Simulation summary

With r²SCAN, we obtain for Ti2V2C3 (C2/m) (-2.25% biaxial strain in the (001) plane) a DOS within ~0.2 eV of EF of 0.391 states/eV per atom, an E_strain of 17.36 meV/atom and a direction-averaged in-plane stress σip (positive for tension) of -11.61 GPa.
Calculations on Sn2Ge3S2Se3 (R3m) with PET-OMat-S (machine-learned potential) yield a Hill-averaged shear modulus GH of 19.72 GPa, a VRH Young's modulus of 49.40 GPa, an elastic stiffness c11 of 74.81 GPa, an elastic stiffness c12 of 21.28 GPa, an elastic stiffness c13 of 23.57 GPa and an elastic stiffness c33 of 34.18 GPa.
Calculations on rhombohedral In4NSb3 (R3m) (at 4.5 GPa) with HSE yield a DOS within ~0.2 eV of EF of 0.126 states/eV per atom.
With DD-PBE0, we obtain for tetragonal Sr5Bi2OTe (P4/mmm) (at 1.5 GPa) a calculated direct gap Eg,dir of 1.168 eV.
Calculations on hexagonal yttrium heptatantalate (YTa7O19) (P-6c2) with r²SCAN yield a lattice parameter a of 6.211 angstrom, a lattice constant c of 19.91 angstrom, a ρ of 8.289 g/cm³, a mean nearest-neighbour (NN) spacing of 1.981 angstrom, a distance from yttrium to the closest atom in its first coordination shell of 2.388 angstrom and a first-shell Y bond distance (max.) of 2.613 angstrom.
With OFR2, we obtain for monoclinic PdFe8Pt3 (P2/m) a net magnetic moment μ of 1.98 μB per atom.
With r²SCAN, we obtain for BeTe (F-43m) (+0.8% biaxial strain in the (111) plane) a volume of 22.9 A^3/atom.
Calculations on V2MoSe6 (P-6m2) with rev-vdW-DF2 yield a volume of 20.8 A^3/atom.
With r²SCAN, we obtain for RbAgHgTe2 (I-4m2) a calculated direct gap Eg,dir of 0.533 eV.
Calculations on tetragonal Zr3GeO8 (I-42m) (at 3 GPa) with r²SCAN yield a harmonic mean of the directional hole effective masses of 1.969 m_e.
With MS1, we obtain for tetragonal Ti5WRu4 (P4/mmm) a calculated band gap of 0.00 eV.
With TM, we obtain for trigonal Sn3S2Se2Te2 (P3m1) a DOS within ~0.2 eV of EF of 0.233 states/eV per atom.